Computed values

monoclinic Ag2 Si2 Zn1 (C2/m, monoclinic); WC; mean density of states in a window of roughly ±0.2 eV centred on E<sub>F</sub> 0.325 states/eV per atom